r2SCAN gives tetragonal NiFe2 in I4/mmm (at 4.5 GPa) a density of states N(E) averaged over approximately E_F ± 0.2 eV of 0.665 states/eV per atom, an average Fermi velocity of 4.343 10⁵ m/s, a spin polarisation of the electronic states near the Fermi level of -58.48 % and a largest atomic spin magnetic moment of 2.809 Bohr magnetons.
revTPSS predicts that tetragonal Pd2LaGe2 in I4/mmm (uniaxial strain ∥ [001]: -4.5%) has a density of states N(E) averaged over approximately E_F ± 0.2 eV of 0.480 states/eV per atom.
PBE+D3 gives trigonal AlInCO in P3m1 (+1.2% (0001) biaxial strain) (remark: doubtful: the average over energy may be far from the value at the Fermi level itself, and can even change the other way) a density of states N(E) averaged over approximately E_F ± 0.2 eV of 0.134 states/eV per atom.
PBE predicts that hexagonal HgAg2 in P63/mmc has a density of states N(E) averaged over approximately E_F ± 0.2 eV of 0.311 states/eV per atom and a relative energy vs. the P6/mmm polymorph of -30.23 meV atom⁻¹.
r²SCAN+rVV10 gives Rb2BiPb3 in R-3m (on the lattice of K2BiPb3) (remark: doubtful) a density of states N(E) averaged over approximately E_F ± 0.2 eV of 0.482 states/eV per atom.
PBEsol gives a sheet of MnGaAlS4 (remark: not the ground state) a density of states N(E) averaged over approximately E_F ± 0.2 eV of 0.253 states/eV per atom, a spin polarisation of the electronic states near the Fermi level of 21.02 % and a largest atomic spin magnetic moment of 3.951 Bohr magnetons.
TPSS predicts that Fe5Pt3Ni2 in P4/mmm (at 2.5 GPa) has a density of states N(E) averaged over approximately E_F ± 0.2 eV of 0.635 states/eV per atom, a spin polarisation of the electronic states near the Fermi level of -49.94 % and a largest atomic spin magnetic moment of 2.953 Bohr magnetons.
LAK gives orthorhombic RhIr in Pmmm a density of states N(E) averaged over approximately E_F ± 0.2 eV of 1.072 states/eV per atom.